Calculations on a 6-atom Pt cluster on monolayer MoTe2 with r2SCAN+rVV10 (remark: this method missed its lab check; reactions weren't searched for, so a lower one may exist) yield an energy of a surface-bond-breaking form relative to the ground-state intact form of -2.50 eV.

Calculations on an adsorbed Re_5 cluster on the clean (001) surface of C54-type TiSi2 with r2SCAN+rVV10 (remark: the thin slab distorts; the surface is metastable, as it has a lower form; this method missed its lab check; reactions weren't searched for, so a lower one may exist) yield an energy of a surface-bond-breaking form relative to the ground-state intact form of -3.36 eV.